First-principles data

formula & system & functional & remark & effective coordination number in cation layer 1 (counted from the face with the higher vacuum level) & effective coordination number in cation layer 2 (counted from the face with the higher vacuum level) \\
\hline
t-Hf0.5Zr0.5O2 (101) slab in vacuum (P42/nmc, 2 cation layers) & indices based on a 3.6 × 3.6 × 5.2 Å unit cell, alternating Hf/Zr layers, 4 substitution(s) of 2 F for one O per 45 Å² on each side & r2SCAN+rVV10 & not checked against measurements; the film left that phase as it relaxed, and what it became depends on the search & 6.3 & 6.3 \\